{"formula": "At2 Cs1 Rb1", "sg": "I41/amd", "xc": "derived from r2SCAN and from the RPA on the volume (on PBEsol's orbitals)", "shrinkage by the RPA [%]": 5.0}